{"compound": "YZrNi2P2", "space_group": "P-3m1, No. 164", "system": "spin-orbit: if heavy", "method": "r2SCAN meta-GGA", "electrical resistivity of a square nanowire 8 nm wide at 300 K (r2SCAN, with any SOC correction) [uOhm cm]": 35.6}
{"compound": "Mg2Ge3O8", "space_group": "P4332", "system": "temperature: 300", "method": "r2SCAN meta-GGA", "highest directional κL at 300 K (r2SCAN) [W/m·K]": 12.28, "average lattice thermal conductivity κL at 300 K without isotope scattering (Boltzmann transport equation, r2SCAN) [W/m·K]": 12.43, "4ph scattering rate Γ_4ph normalised by the total rate for heat-carrying modes at 300 K (BTE with r2SCAN force constants) [%]": 2.2, "Λ50 at 300 K (phonon BTE, r2SCAN) [nm]": 145.9, "r2SCAN-BTE κl ∥ a at 300 K [W/m·K]": 12.28, "lattice thermal cond. κ_latt ∥ b (T = 300 K, r2SCAN, Boltzmann eq.) [W/m·K]": 12.28}
{"compound": "ScHfSb", "space_group": "P4/nmm, No. 129", "method": "r2SCAN+rVV10, from the optical spectrum", "Drude plasma frequency [eV]": 3.44}
{"compound": "La3IrSn", "space_group": "Pnma, No. 62", "method": "r2SCAN meta-GGA", "crystallographic density Dx [g cm⁻³]": 7.27, "energy relative to the most stable decomposition products [meV atom⁻¹]": 70, "cohesive energy [eV/atom]": 5.22, "density of states at the Fermi energy [per eV per atom]": 0.97}
{"compound": "BaZnB2O5", "space_group": "C2, No. 5", "method": "r2SCAN meta-GGA", "crystallographic density Dx [g cm⁻³]": 4.26, "energy relative to the most stable decomposition products [meV atom⁻¹]": 4, "cohesive energy [eV/atom]": 5.93}
{"compound": "ZnIn2GeN4", "space_group": "I-42m, No. 121", "method": "r2SCAN meta-GGA", "largest eigenvalue of κ_lat (r2SCAN, phonon BTE, T = 300 K) [W/m·K]": 38.95}
{"compound": "Nb5C4", "space_group": "C2/m", "method": "r2SCAN meta-GGA", "crystallographic density Dx [g cm⁻³]": 7.66, "cohesive energy [eV/atom]": 7.63, "density of states at the Fermi energy [per eV per atom]": 0.30}
{"compound": "LuNi2 Laves phase", "method": "Eliashberg theory (on r2SCAN's linear response, with PBEsol's spin-orbit correction)", "r2SCAN electronic specific heat coefficient γ, including any spin-orbit correction [mJ/(mol K²)]": 4.99, "r2SCAN superconducting critical temperature from the anisotropic Eliashberg equations with any spin–orbit coupling (SOC) correction applied [K]": 0.0, "EPC constant λ (r2SCAN, SOC-corrected where applicable)": 0.21, "Tc (iso. Eliashberg, r2SCAN, incl. any SOC correction) [K]": 0.0, "twice the first moment of the Eliashberg function α²F(ω) [meV²]": 70.3, "logarithmic average phonon frequency ω_log in r2SCAN, including any spin-orbit correction [meV]": 14.6}
{"compound": "Pr2O2S", "space_group": "P-3m1, No. 164", "method": "r2SCAN meta-GGA", "remark": "4f moments left out", "net magnetization [μ_B/atom]": 0.00}
{"compound": "Ca(SH)Br", "space_group": "P63mc", "method": "r2SCAN+rVV10", "compression modulus [GPa]": 18}
{"compound": "Ta2VSe6", "space_group": "C2/m, No. 12", "method": "r2SCAN+rVV10, with independent particles", "extinction coefficient κ of the film at a wavelength of 365 nm": 1.16, "film refractive index at 365 nm": 2.85}
{"compound": "Cd4OS3", "space_group": "P-43m", "system": "(110) surface", "method": "r2SCAN meta-GGA", "surface energy γ [J/m²]": 0.46}
{"compound": "Ni7ZnAs2", "space_group": "I4/mmm", "method": "r2SCAN meta-GGA", "principal plasma energy ratio ħω_p,mid/ħω_p,max": 0.83, "flat-surface solar absorptance [%]": 36, "visible light transmission (VLT) at 10 nm film thickness [%]": 27, "plasmonic quality factor −ε1/ε2 at 350 nm": 0.23, "reflectance R at λ = 350 nm [%]": 47, "polarization contrast in reflectance at 350 nm [points]": 0}
{"compound": "RbNaTa2O6", "space_group": "P4/mmm", "method": "r2SCAN meta-GGA", "crystallographic density Dx [g cm⁻³]": 7.41, "energy relative to the most stable decomposition products [meV atom⁻¹]": 25, "cohesive energy [eV/atom]": 6.31}
{"compound": "LaHf3N4", "space_group": "R-3m, No. 166", "method": "r2SCAN meta-GGA", "E_form [eV/atom]": -1.84}
{"compound": "Rh3CuZn4", "space_group": "I4/mmm, No. 139", "method": "r2SCAN meta-GGA", "compression modulus [GPa]": 179}
{"compound": "CaCe2ThN4(105) surface", "space_group": "I4/mmm, No. 139", "method": "r2SCAN meta-GGA", "surface energy γ [J/m²]": 1.05}
{"compound": "Cu4FeGe2S7", "space_group": "C2, No. 5", "method": "HSE06 hybrid DFT", "calculated minimum vertical gap between the valence and conduction bands [eV]": 1.85, "calculated band gap with SOC [eV]": 1.84}
{"compound": "CaGa2", "space_group": "P63/mmc", "method": "r2SCAN+rVV10", "net magnetization [μ_B/atom]": 0.00}
{"compound": "La3AlO", "space_group": "Pm-3m", "method": "r2SCAN meta-GGA", "electrical resistivity of a square nanowire 8 nm wide at 300 K (r2SCAN, with any SOC correction) [uOhm cm]": 37.9, "r2SCAN Drude scattering time τ of electrons at 300 K, including any SOC correction [fs]": 13.4, "phonon-limited resistivity at 77 K from the Ziman formula (r2SCAN, including any spin-orbit correction) [uOhm cm]": 4.47, "Drude plasma energy at the r2SCAN level, with any correction for the spin-orbit interaction [eV]": 3.85, "phonon-limited (1/ρ)(dρ/dT) at T = 300 K [% per K]": 0.358, "resistivity anisotropy ρ_max/ρ_min (r2SCAN, with any spin-orbit correction)": 1.00}
{"compound": "Li2GeF6", "space_group": "P321", "method": "r2SCAN+rVV10", "crystallographic density Dx [g cm⁻³]": 3.68, "energy relative to the most stable decomposition products [meV atom⁻¹]": -73, "cohesive energy [eV/atom]": 4.40}
{"compound": "Pb3ZnTa2O9", "space_group": "Cm, No. 8", "method": "G₀W₀@r2SCAN (with r2SCAN's spin-orbit coupling added)", "calculated lowest direct G₀W₀ quasiparticle gap including SOC [eV]": 4.16, "calculated G0W0+SOC direct–fundamental gap difference [eV]": 0.22}
{"compound": "Zn2SnO4", "space_group": "Pnma, No. 62", "method": "r2SCAN meta-GGA", "largest eigenvalue of κ_lat (r2SCAN, phonon BTE, T = 300 K) [W/m·K]": 7.56}
{"compound": "YMoO3", "space_group": "Pnma, No. 62", "method": "r2SCAN+U+rVV10", "crystallographic density Dx [g cm⁻³]": 6.31, "energy relative to the most stable decomposition products [meV atom⁻¹]": -34}